Calculated properties

According to r²SCAN+SOC, a neutral vacancy on the Ga sublattice (VGa) (5-fold site) in SrAu2Ga2 in P4/nmm, tetragonal (30-atom cell, from the pure elements) (remark: doubtful: it includes the strain energy of another functional's geometry) has a formation enthalpy of 1.24 eV.